Li$_{3}$Ag (space group Fm$\bar{3}$m), +0.8% biaxial strain in the (001) plane
functional: r²SCAN
V/N: 16.9 Å3/atom

AuAg7InSn (space group Pm)
functional: vdW-DF-C09
computed E$_{g}$: 0.00 eV

RuCoSi$_{4}$ (space group P4/mmm), at 8 GPa
functional: PBE
change in cell volume: -4.145 %

Se$_{5}$S (space group P1), +2% uniaxial strain along [001]
functional: rev-vdW-DF2
V/N: 25.2 Å3/atom

NaVO$_{2}$ (space group C2/m), +0.8% biaxial strain in the (100) plane
functional: PBEsol
longest Na–X distance (X = first-shell neighbor): 2.340 Å
out-of-plane strain normal to (100): -0.619 %

TiReS4 (space group P-6m2), at 1 GPa
functional: rVV10
density of electronic states g(E) within roughly 0.2 eV on either side of the Fermi level: 0.736 states/eV per atom

ordered Mg$_{0.625}$Cd$_{0.375}$S (space group P$\bar{4}$), +1% uniaxial strain along [100]
functional: PBEsol
V/N: 23.4 Å3/atom

Nb2Cr2CN (space group P4mm), +1.5% uniaxial strain along [100]
functional: r2SCAN+rVV10
density of electronic states g(E) within roughly 0.2 eV on either side of the Fermi level: 0.411 states/eV per atom

Be3CdS3Se (space group R3m), on the lattice of Be3ZnS3Se
functional: PBEsol
remark: without LO-TO splitting
top zone-centre optical mode: 663 cm⁻¹

Ga2PAs (space group P3m1)
functional: PBEsol
elastic constant C$_{33}$: 170.6 GPa
elastic constant C$_{44}$: 38.17 GPa
ν (Hill average): 0.244
H$_{V}$ (empirical estimate): 7.122 GPa
longitudinal sound velocity v$_{l}$ (polycrystalline): 5.402 km s⁻¹
transverse wave speed c$_{T}$ in a polycrystalline solid: 3.143 km s⁻¹

HfPtS$_{4}$ (space group P2/m)
functional: r2SCAN+D3(BJ)
smallest first-neighbour distance of sulfur: 2.413 Å
longest S–X distance (X = first-shell neighbor): 2.537 Å

ordered Mg$_{0.5}$Zn$_{0.5}$SiO$_{3}$ (space group R3)
functional: LDA
average electron effective mass: 0.40 m0

TaTiSi2 (space group Cmmm)
functional: PBEsol
remark: doubtful: it includes the strain energy of another functional's geometry
E$_{form}$: -0.46 eV per atom

Sc2InGaO6 (space group P-6m2)
functional: PBEsol
computed lowest direct band-gap energy E$_{dir}$: 2.629 eV

Rb$_{2}$FCl (space group Pma2), -1% uniaxial strain along [100]
functional: PBE
V/N: 32.9 Å3/atom

GaAl2Sb3 (space group I-4m2)
functional: PBE+D3(BJ)
shear modulus (VRH average): 30.19 GPa
polycrystalline Young's modulus (Hill): 76.18 GPa
elastic constant C$_{11}$: 97.48 GPa
elastic constant C$_{12}$: 23.40 GPa
elastic constant C$_{13}$: 39.12 GPa